Simulation summary

At the r2SCAN+U level, tetragonal Cl<sub>8</sub>CrNa<sub>6</sub> in I4/mmm shows a Curie temperature of 1.5 K, a mean field temperature of 2.0 K, a Curie Weiss temperature of 2.0 K, a magnon bandwidth of 0.60 meV, a spin wave stiffness of 2.4 meV Å² and an exchange stiffness of 0.01 pJ/m.
According to r²SCAN, tetragonal IrRhTaTi in I-4m2 has a density of 14.2 g/cm³.
According to r²SCAN, orthorhombic Ni<sub>2</sub>SiZr in Cmcm has a colour CIELAB (L*) of 79, a colour CIELAB (a*) of 0.00, a colour CIELAB (b*) of 2 and a colour CIELAB (C*) of 2.
According to r²SCAN, tetragonal Ge<sub>3</sub>Pt<sub>4</sub>SiY<sub>2</sub> in P-4m2 has an interband ε2 (3 eV) of 11 and an interband ε2 (5 eV) of 7.9.
According to r2SCAN+rVV10, orthorhombic AgBaGdSe<sub>3</sub> in Cmcm has a volume of 27.0 Å³/atom.
At the r²SCAN level, Ag2ScO4 in C2/c shows a field gradient Vzz (Sc) of -1.80 ×10²¹ V/m², a field gradient's asymmetry (Sc) of 0.75, a quadrupole coupling size (Sc) of 9.58 MHz and a highest NQR line (Sc) of 1.93 MHz.
According to r²SCAN, orthorhombic CuNaNd<sub>2</sub>S<sub>4</sub> in Cmcm (remark: 4f levels left out) has an energy above hull of 31 meV/atom and a density of 4.43 g/cm³.
According to r²SCAN, tetragonal B<sub>2</sub>CuNb<sub>2</sub>Ru<sub>5</sub> in P4/mbm has an electrons per atom (filled shells, Nb 4d) of 3.9, a band centre from the Fermi level (filled shells, Nb 4d) of -2.98 eV, an electrons per atom (filled shells, Ru 4d) of 7.2, a band centre from the Fermi level (filled shells, Ru 4d) of -2.98 eV, an electrons per atom (filled shells, Cu 3d) of 9.6 and a band centre from the Fermi level (filled shells, Cu 3d) of -3.03 eV.
According to r2SCAN+rVV10 shifted to the HSE06 gap, rhombohedral Ag<sub>2</sub>Br<sub>6</sub>NaY in R3 has a refractive index at 589 nm (across c) of 1.99 and a refractive index at 589 nm (along c) of 2.00.
According to r2SCAN shifted to the HSE06 gap, monoclinic Cd<sub>2</sub>F<sub>8</sub>PbZn in P2/m has a refractive index at 589 nm (at 34° from a) of 1.63, a refractive index at 589 nm (at 34° from c) of 1.64 and a refractive index at 589 nm (along b) of 1.67.
At the r²SCAN level, Hf6Cu7Zn16 in Fm-3m shows a states at Fermi level with spin-orbit coupling of 0.48 per eV per atom and a cohesive energy with spin-orbit coupling of 3.23 eV/atom.
At the r²SCAN level, Hf7ZrO16 in P1 shows a distance to the next valence band of 0.04 eV.